DFT results

Pb3GeSSe3 in Cm, No. 8
functional: HSE06 hybrid DFT
mean bond length between the Ge site and its 6 nearest neighbours: 2.939 Å

Pb5GeTe6 in C2/m, No. 12
functional: r2SCAN meta-GGA
mean bond length between the Ge site and its 6 nearest neighbours: 3.081 Å

Rb2Li2GeO4 in C2/m, No. 12
functional: r2SCAN meta-GGA
mean bond length between the Ge site and its 6 nearest neighbours: 2.003 Å

Ge7S2Se2Te3 in C2/m, No. 12
functional: r2SCAN meta-GGA
mean bond length between the Ge site and its 6 nearest neighbours: 2.883 Å